{"compound": "Zr_Ni defect 0.2 Å beneath the Al/Ni-terminated (110) surface of NiAl", "method": "rev-vdW-DF2", "remark": "this method missed its lab check on pure metals", "substitution energy of Zr for Ni relative to solid Zr and ferromagnetic bulk Ni [eV]": 1.05, "impurity segregation energy, E(this site) − E(same site type 4.2 Å deep) [eV]": -1.44}
{"compound": "Ti_Sc defect 4.9 Å beneath the Al/Sc-terminated (111) surface of Al3Sc", "method": "RPBE on rescaled rev-vdW-DF2 geometries", "remark": "the same calculation in rev-vdW-DF2 missed its lab check on pure metals", "Ti_Sc defect formation energy with chemical potentials from solid Ti and solid Sc [eV]": 0.25}
{"compound": "single Si_Ru defect on a site 2.3 Å under the stepped (10-15) surface of Ru", "method": "BEEF-vdW on rescaled rev-vdW-DF2 geometries", "remark": "the same calculation in rev-vdW-DF2 missed its lab check on pure metals", "Si_Ru defect formation energy with chemical potentials from solid Si and solid Ru [eV]": -0.94, "impurity segregation energy, E(this site) − E(same site type 3.9 Å deep) [eV]": -0.48}
{"compound": "Mg_Si defect 4.4 Å beneath the Co/Si-terminated (100) surface of CoSi", "method": "RPBE on rescaled rev-vdW-DF2 geometries", "remark": "the same calculation in rev-vdW-DF2 missed its lab check on pure metals; the clean slab may be magnetic", "Mg_Si defect formation energy with chemical potentials from solid Mg and solid Si [eV]": 1.39}
{"compound": "Ga on Ta's site in amorphous TaN", "system": "mean over sites", "method": "PBEsol on r²SCAN geometries", "remark": "not checked against measurements; a learned potential made the glass", "site-substitution energy against elemental bulk Ga and Ta [eV]": 2.23}
{"compound": "one As atom filling a monovacancy 0.7 Å beneath the Mo(111) surface", "method": "r²SCAN+rVV10 on rescaled rev-vdW-DF2 geometries", "remark": "the same calculation in rev-vdW-DF2 missed its lab check on pure metals", "As-on-Mo defect formation energy E_f (chemical potentials: gas-phase AsH3 − 3/2 H2 for As, elemental solid for Mo) [eV]": -1.84, "impurity segregation energy, E(this site) − E(same site type 5.2 Å deep) [eV]": -1.89}
{"compound": "As_Al defect 2.7 Å beneath the Al-terminated (110) surface of γ-TiAl", "system": "hkl relative to the axes of the 4-atom unit cell", "method": "BEEF-vdW on rescaled rev-vdW-DF2 geometries", "remark": "the same calculation in rev-vdW-DF2 missed its lab check on pure metals", "As-on-Al defect formation energy E_f (chemical potentials: gas-phase AsH3 − 3/2 H2 for As, elemental solid for Al) [eV]": -0.77, "impurity segregation energy, E(this site) − E(same site type 5.5 Å deep) [eV]": 0.07}
{"compound": "one nickel atom incorporated on the molybdenum sublattice of Mo3Si at 0.6 Å below the silicon-terminated (110) face", "method": "BEEF-vdW on rescaled rev-vdW-DF2 geometries", "remark": "the same calculation in rev-vdW-DF2 missed its lab check on pure metals", "substitution energy E_sub (Ni from FM bulk Ni, Mo to bulk Mo) [eV]": 0.43, "impurity segregation energy, E(this site) − E(same site type 4.1 Å deep) [eV]": -0.69}
{"compound": "one Pt atom filling a monovacancy 5.2 Å beneath the Rh(110) surface", "method": "RPBE on rescaled rev-vdW-DF2 geometries", "remark": "the same calculation in rev-vdW-DF2 missed its lab check on pure metals", "Pt_Rh defect formation energy with chemical potentials from solid Pt and solid Rh [eV]": -0.05}
{"compound": "boron incorporated at one Si lattice site 0.5 Å beneath the Si-terminated (112) surface of MoSi2 (tetragonal)", "method": "rev-vdW-DF2", "remark": "this method missed its lab check on pure metals", "B-on-Si defect formation energy E_f (chemical potentials: gas-phase BH3 − 3/2 H2 for B, elemental solid for Si) [eV]": -0.36, "impurity segregation energy, E(this site) − E(same site type 4.4 Å deep) [eV]": -1.06}
{"compound": "B-substituted Al3Ta(110) (Al-terminated, one Al → B, site depth 4.0 Å)", "method": "BEEF-vdW on rescaled rev-vdW-DF2 geometries", "remark": "the same calculation in rev-vdW-DF2 missed its lab check on pure metals", "B-on-Al defect formation energy E_f (chemical potentials: gas-phase BH3 − 3/2 H2 for B, elemental solid for Al) [eV]": 0.55}
{"compound": "one Ni atom filling a monovacancy 1.5 Å beneath the W(100) surface", "method": "rev-vdW-DF2", "remark": "this method missed its lab check on pure metals", "substitution energy E_sub (Ni from FM bulk Ni, W to bulk W) [eV]": 0.74, "impurity segregation energy, E(this site) − E(same site type 4.6 Å deep) [eV]": -0.41}